hybrid DFT (HSE06) predicts that a neutral Ga vacancy (site 2 of 3) in InGa5Al2N8 (C222) (32-atom cell, from the pure elements) has a formation enthalpy of 7.62 eV.

r2SCAN+rVV10 predicts that a neutral scandium vacancy ($\mathrm{V_{Sc}}$) (next to 3 C) in Sc$_{8}$C$_{3}$N (R$\bar{3}$m, no. 166) (24-atom cell, μ$_{i}$ = μ$_{i}$(pure element)) (remark: doubtful: it includes the strain energy of another functional's geometry) has a formation enthalpy of 4.66 eV.

DFT (LDA) predicts that a neutral O vacancy in Ti5Ge3O (P63/mcm) (36-atom cell, from the pure elements) (remark: doubtful: it includes the strain energy of another functional's geometry) has a formation enthalpy of 5.40 eV.

r2SCAN+rVV10 predicts that a neutral tantalum vacancy ($\mathrm{V_{Ta}}$) in TaNi$_{6}$Zn (P4/mmm, no. 123) (32-atom cell, μ$_{i}$ = μ$_{i}$(pure element)) (remark: doubtful: it includes the strain energy of another functional's geometry) has a formation enthalpy of 4.02 eV.

PET-OMat-S (machine-learned potential) predicts that a neutral gallium vacancy ($\mathrm{V_{Ga}}$) (site 4 of 5) in ordered Ga$_{0.625}$Al$_{0.375}$As (P1, no. 1) (32-atom cell, μ$_{i}$ = μ$_{i}$(pure element)) has a formation enthalpy of 3.06 eV.

r2SCAN+rVV10 predicts that a neutral magnesium vacancy ($\mathrm{V_{Mg}}$) in CaMgGe (P31m, no. 157) (27-atom cell, μ$_{i}$ = μ$_{i}$(pure element)) has a formation enthalpy of 1.74 eV.

DFT-PBEsol gives a neutral Si vacancy (10-fold site) in ZrNi3Ge2Si2 (Pm) (32-atom cell, from the pure elements) (remark: doubtful: a label or description may not fit the structure that was computed) a formation enthalpy of 0.64 eV.

DFT (r2SCAN) predicts that v_Fe× in FeNiO4Sn (Imma) (28-atom supercell, referenced to the pure elements) (remark: doubtful) has a formation enthalpy of 1.17 eV.

SevenNet-l3i5 (machine-learned potential) predicts that a neutral magnesium vacancy ($\mathrm{V_{Mg}}$) (next to 2 Au, 5 La, 4 Mg and 1 Pd) in Mg$_{4}$La$_{2}$PdAu (Amm2, no. 38) (32-atom cell, μ$_{i}$ = μ$_{i}$(pure element)) has a formation enthalpy of 1.05 eV.

hybrid DFT (HSE06) gives neutral silicon on the cobalt site ($\mathrm{Si_{Co}}$) in CoPdSi$_{4}$ (R$\bar{3}$m, no. 166) (24-atom cell, μ$_{i}$ = μ$_{i}$(pure element)) (remark: doubtful: it includes the strain energy of another functional's geometry) a formation enthalpy of 3.56 eV.

DFT (r2SCAN) predicts that a neutral Ce vacancy in CeNi2P2 (I4/mmm) (25-atom cell, from the pure elements) has a formation enthalpy of 3.89 eV.

DFT (LDA) predicts that a neutral Se interstitial in Hf4TiS4Se6 (P3m1) (45-atom cell, from the pure elements) (remark: doubtful: it includes the strain energy of another functional's geometry) has a formation enthalpy of 1.30 eV.